Calculated properties

Compound  Theory  Remark  Nearest-neighbour H–Ta distance in charge state -1 [Å]  Bader net charge on hydrogen in charge state -1 [e]
H-adatom-decorated Ta_Mo in isolated 1L 2H-MoTe2  HSE06  the same atoms are lower as another defect; such sites, shapes and spins missed their lab check  1.86  -0.26